Compound & Space group & Case & Method & Result \\
\hline
In2Ga2S3Se & Cm, monoclinic & - & SevenNet-0+D3(BJ) (machine-learned potential) & ΔE_f -0.62 eV atom⁻¹ \\
TiSiC2 & P3m1, trigonal & uniaxial [0001] strain of -2% & PBEsol & average volume per atom 11.4 Å³ per atom \\
Mg2Ga & P4/nmm, tetragonal & at the lattice parameters of Mg2Si & HSE06 & theoretical band gap E_g 0.00 eV \\
PbGeTe3 & P-31m, trigonal & - & r²SCAN+rVV10 & average volume per atom 32.7 Å³ per atom \\